Simulation summary

When LaV3O9 (Pna21) is calculated with PBEsol, the atomic volume is 10.8 Å3/atom.